First-principles data

## amorphous In-Ga-Zn oxide (In:Ga:Zn = 2:3:1), H that isn't a hydroxyl's at an O vacancy holding one H (charge 0; with one electron trapped on metals)
HSE06 on r²SCAN geometries results
remark: not checked against measurements; a learned potential made the glass; such forms are almost never the stable ones; some sites may ionize in a larger cell; some sites aren't minima in HSE06; some sites have a separate and much higher structure than the next lower charge's
¹H Fermi-contact hyperfine coupling, mean of the 8 sites with 1 bonded In and 1 bonded Ga: 63 MHz
¹H Fermi-contact hyperfine coupling, mean of the 3 sites with 1 bonded In and 1 bonded Zn: 106 MHz